Within r²SCAN+rVV10 with HSE06 band edges, AlN(11-20) (P63mc)/C(110) (Fd-3m) is found to have a VBO (AlN relative to C) of -2.17 eV and a CBO (AlN relative to C) of -1.83 eV.